Simulation summary

According to r2SCAN meta-GGA, a Ga atom (bonded to 4 O; 2.24 Å from the defect) at interstitial H (charge -1; as H on metal; nearest metals Zn at 1.7 Å, In at 2.1 Å, Ga at 2.2 Å, In at 3.2 Å and In at 3.7 Å) in amorphous mixed oxide of indium, gallium and zinc in the atomic proportions 4:1:1 (remark: such values missed their lab check; a learned potential made the glass; usually not the lowest form at this charge; includes a lasting rearrangement of the glass) has a ⁷¹Ga quadrupolar coupling constant C_Q of -18.5 MHz and an EFG asymmetry parameter η of 0.75.
At the HSE06 hybrid DFT level, a substitutional La impurity at the As site (La_As) in alpha-arsenic triselenide (Wyckoff position 4e, coordinated by 3 Se at 2.42 Å on average) (remark: this charge state isn't settled) shows a minimum La–Se interatomic distance in charge state +2 of 2.91 Å, a Δr(La) from the lattice site, q = +2 of 1.22 Å, a minimum La–Se interatomic distance in charge state 0 of 2.89 Å, a Δr(La) from the lattice site, q = 0 of 0.83 Å, a minimum La–Se interatomic distance in charge state -2 of 2.94 Å and a Δr(La) from the lattice site, q = -2 of 0.81 Å.
At the r2SCAN+rVV10 level, perovskite (SrTiO3)_8 containing 4 substitutional Ba at Sr positions (one quasi-random cell, (001) film clamped to the lattice of SrVO3, space group P42mc, pseudocubic axes a ≤ b) (remark: not checked against measurements; for one orientation of the dopants; the cell is polar, so this may be a frozen ferroelectric's response; omits the quantum motion that keeps real SrTiO3 non-polar; includes local shifts around the defects) shows a formal-charge ionic polarization of 37.9 μC cm⁻².
According to ωB97M-V//ωB97X-D3(BJ), the gas-phase dissociation InMe2Br → InMe2 + Br (remark: not checked against measurements) has a bond strength (BDE, 0 K) of 3.76 eV.
At the LDA on r2SCAN+rVV10 geometries level, a freestanding (110)-oriented ZrO2 thin film 8 cation layers thick, cut from the ferroelectric orthorhombic Pca2_1 phase (polar along c, each face carrying 1 × 2 Cl in place of 1 O per 37 Å²) (remark: not checked against measurements) shows a γ_surf (mean of both faces, relative to the crystal and free HCl and H2O at 0 K) of 0.59 J/m2, a ΔE vs. bulk m-phase (P21/c) and free HCl and H2O at 0 K of 212.1 meV per cation, an E(parent bulk) − E(monoclinic P21/c bulk) of 40.1 meV per cation, a formation energy of the Cl-substituted slab from the clean slab and HCl with loss of H2O, per O replaced by 2 Cl (negative if favourable) of -2.620 eV and an abs. face-to-face vacuum-level offset of 0.00 eV.
At the rev-vdW-DF2 level, a single Co adatom on α-cristobalite SiO2(101) with 4.9 Si-CH3 per nm² (unreacted adsorbed state) (remark: the same calculation in r2SCAN+rVV10 missed its lab check; rests on an intact structure that is metastable against reacting with the surface) shows a binding energy relative to the free atom (positive = bound) of 0.34 eV.
At the RPBE//rev-vdW-DF2 level, the reaction CH3OH* → CH3O* + H* on Mo(110) precovered with 2.3 (Cp) per nm² (1.75 nm² cell) (remark: the barrier may be too high, as the path starts above the reactants' lowest state; any barrier to entering the layer is left out) shows a transition-state level on the energy profile, with the gas-phase reactant as zero of 0.56 eV.
At the RPBE//rev-vdW-DF2 level, dissociation of adsorbed W(C2H4) into W* and C2H4* on W(110) shows an intrinsic activation energy of the surface step, from the adsorbed reactant of 0.35 eV.
At the transition-state theory on rev-vdW-DF2//r2SCAN+rVV10 level, the reaction Hf(NEtMe)4 → HfC12H32N4(H)* (in which the surface's O-H bond parts, with what it took from the surface in brackets; Hf(NEtMe)4 = tetrakis(ethylmethylamido)hafnium) at a full inhibitor layer of (dimethylamino)trimethylsilane (bound by SiMe3(NMe2) + H* → SiC3H9* + C2H7N; 2.5 per nm²), less one molecule per cell, on OH-terminated amorphous HfO2 (6.7 OH nm⁻²) (1.19 nm² supercell, gas pressure 10 Pa) (remark: not checked against measurements; crowded by its periodic images; one patch of a glass that a learned potential made; with estimated vibrations) shows a base-10 logarithm of the unimolecular rate constant from the adsorbed state in s⁻¹ at 250 °C of 3.0.
According to HSE06 ΔSCF on r2SCAN+rVV10 geometries, a surface Zn atom (bonded to 3 O, and to N of the adsorbate; 1.1 Å below the adsorbate-free surface's top heavy atom) beside reacted ZrCp(NMe2)3 (split into C9H17N2Zr (on O and Zn) and C2H6N (on Ga)) on pristine am-InGaZnO4 surface (surface coverage 0.86 nm⁻²) (remark: its lab check passed, but had no case like this; one small patch, and a learned potential made the glass; other products may be lower) has an EB(Zn 2p3/2) − EB(substrate Zn 2p3/2) of 0.34 eV.
At the DFT (PBEsol) level, Al0.67Sc0.33N:Zn (layered hexagonal, planarity enforced, Zn = 12.5% of cations, compensating V_N = 4.17% of N sites) (0 GPa, Al26Sc16Zn6N46 quasirandom supercell, single configuration) (remark: not checked against measurements) shows an energy relative to the wurtzite phase of 18.3 meV per formula unit.
At the r2SCAN+rVV10//rev-vdW-DF2 level, the reaction Mo(N(CH3)2)4(g) + 2/3 Si3H8(g) → MoSi2(s) + 4 HN(CH3)2(g) + 2/3 H2(g) (remark: this method missed its lab check, putting depositions too far uphill) shows a ΔE_rxn (electronic) of -3.75 eV, a reaction Gibbs energy at 200 °C with all gaseous species at partial pressures of 1 bar of -5.29 eV, a reaction Gibbs energy at 300 °C with all gaseous species at partial pressures of 1 bar of -5.66 eV and a reaction Gibbs energy at 400 °C with all gaseous species at partial pressures of 1 bar of -6.02 eV.
According to ωB97M-V//ωB97X-D3(BJ), the gas-phase dissociation Cu(NH2)(acac)⁺ → Cu(NH2)⁺ + acac (acac: acetylacetonato) (remark: not checked against measurements; a ground state's spin is unsure; spin-contaminated) has a dissociation energy at 0 K of 3.09 eV.
According to B2GP-PLYP-D3(BJ)//ωB97X-D3(BJ), the gas-phase dissociative ionization e⁻ + TaCl5(NMe3) → TaCl5 + NMe3⁺ + 2 e⁻ (remark: not checked against measurements) has a thermochemical reaction threshold ΔE(0 K) of 8.92 eV.
At the RPBE//r2SCAN+rVV10 level, the reaction Co(NMe3)* + 2 Cl* → Co vacancy + CoCl2(NMe3)(g) at a top Co atom (originally bonded to 5 Cl) on CoCl2(10-14) facet (1.49 nm² surface cell) (remark: not checked against measurements) shows an etch product desorption energy of 0.22 eV.
According to LAK on r2SCAN geometries, heavily thallium-doped SiGe (F-43m, 1.5×10²¹ dopant atoms/cm³ on 6.25% of the silicon sites) (ordered alloy supercell, periodic charge-neutral doping, pristine r2SCAN lattice constants, SOC not included) (remark: not checked against measurements) has a distance of EF below the VB edge of 0.375 eV and a CBM position above EF of 1.215 eV.